DFT results

At the hybrid DFT (HSE06) level, a (110) film of MnPtCuAl (about 11 Å thick, with In for the outermost Al) shows a calculated band-gap energy of 0.0 eV. At the hybrid DFT (HSE06) level, the (100) surface of Sc2Cr2CSi2 in C2/m (4.2 Å film) shows a calculated band-gap energy of 0.0 eV.